{"formula": "Sr2PtAl2Ga", "sg": "P-6m2", "xc": "r2SCAN", "average DOS within approximately ±0.2 eV of the Fermi level [states/eV per atom]": 0.628}
{"formula": "KLi2SbSe4", "sg": "I-42m", "xc": "mBEEF", "enthalpy of formation [eV atom⁻¹]": -0.9}
{"formula": "ZrPtGe2", "sg": "P4/nmm", "case": "on the lattice of ZrCoGe2", "xc": "PBEsol", "average DOS within approximately ±0.2 eV of the Fermi level [states/eV per atom]": 0.399}
{"formula": "AlB2N3", "sg": "Cmc2_1", "case": "+2% biaxial strain in the (001) plane", "xc": "HSE06", "theoretical minimum direct band gap [eV]": 5.723}